La4Ni6Pt2SiGe7 (I-42m) by SevenNet-0 (machine-learned potential) => E$_f$ -0.8 eV per atom
ScTi3Co8 (R3m) by DFT (r2SCAN) (remark: doubtful: a missing or small moment may come from starting with too little spin, or none) => E$_f$ -0.1 eV per atom
CoNi$_2$Zn (P4mm) by hybrid DFT (HSE06) (remark: doubtful) => E$_f$ -0.1 eV per atom
CrFe$_3$S$_6$ (R$\bar{3}$) by N12 (remark: doubtful: it includes the strain energy of another functional's geometry) => E$_f$ -0.4 eV per atom
Ni$_2$Fe (P2/m) by MACE-MPA-0 (machine-learned potential) => E$_f$ 0.0 eV per atom
RuCoPtPd (Pmmm) by DFT (PBEsol) => E$_f$ 0.2 eV per atom
InScAl$_2$N$_4$ (I$\bar{4}$m2) by DFT (PBEsol) => E$_f$ -1.0 eV per atom
Co3PtSe4S4 (C2/m) by PET-OMat-S (machine-learned potential) (remark: doubtful: it includes the strain energy of another functional's geometry) => E$_f$ -0.3 eV per atom
YbMn$_2$Ge$_2$ (I4/mmm) by MACE-MPA-0 (machine-learned potential) (remark: not the ground state) => E$_f$ -0.4 eV per atom
OsSn$_2$ (Fmmm) by SevenNet-0 (machine-learned potential) => E$_f$ 0.0 eV per atom
NbZnNO (P4/nmm) by hybrid DFT (HSE06) => E$_f$ -0.6 eV per atom
V$_2$Al (Cmcm) by DFT (PBEsol) => E$_f$ -0.1 eV per atom